Calculated properties

| Crystal | Space group | System | Theory | Remark | Result |
|---|---|---|---|---|---|
| Hf2ZrTaO8 | Pmm2 | (001) biaxial strain, ε = -1% | GGA-PBE | - | volume 11.0 Å³/atom |
| ordered Sn0.125Si0.875 | P-43m | - | revPBE | without LO-TO splitting | highest zone-center phonon frequency 468 cm-1 |
| PbSn3O4 | Cm | - | rev-vdW-DF2 | - | shortest distance from Sn to its first shell of neighbours 2.124 Å; longest distance from Sn to its first shell of neighbours 2.478 Å |
| InGaAlP3 | Cm | (100) biaxial strain, ε = +1.5% | GGA-PBE | - | hole mass (harmonic mean over directions) 0.220 m_e; energy relative to the unstrained cell 4.622 meV/atom; mean in-plane stress, positive in tension 2.206 GPa |
| germanium carbide | P63/mmc | - | GFN1-xTB (tight binding) | - | volume 11.1 Å³/atom |
| Li2CrO2 | P-3m1 | - | GGA-PBEsol | - | calculated band gap 0.00 eV |
| lanthanum yttrium oxide | C2/m | (001) biaxial strain, ε = -3% | GGA-PBEsol | - | calculated smallest direct gap 4.037 eV |
| Ge13Si | R3m | - | GGA-PBEsol | - | volume 22.6 Å³/atom |